At the r2SCAN + spin-orbit coupling level, the cesium rubidium cadmium arsenide Cs2Rb2CdAs2 (R-3m) shows a spin-splitting energy ΔE (VB) of 0.00 meV, an α (VB spin splitting) of 0.00 eV Å, a spin splitting of the conduction band of 0.00 meV and a spin-splitting parameter α of the conduction band of 0.00 eV Å.

At the r2SCAN level, Zr5AgGe3 (P63/mcm) shows a heat of formation of -0.68 eV atom⁻¹.

According to HSE06, the sodium copper manganese telluride Na2Cu2MnTe4 (C2/m) has a calculated energy gap of 0.00 eV.

At the r2SCAN level, TiV2 intermetallic (I4/mmm) shows an unscreened free-electron (Drude) plasma energy of 3.81 eV, a lowest plasmon frequency of 9.33 eV, a solar absorptivity of the opaque material of 43 %, a VLT (10 nm film) of 22 % and an average interband ε₂ between 800 and 2500 nm of 37.